Calculated properties

Formula & Method & Nearest-neighbour distance to Ni at the foot of the step [Å] & Adatom Bader charge at the step's foot [e] & Hirshfeld local magnetic moment magnitude at the bottom of the step [μB] \\
\hline
a single Ti adatom at a close-packed step of Ni(100) & RPBE & 2.34 & 1.14 & 0.48 \\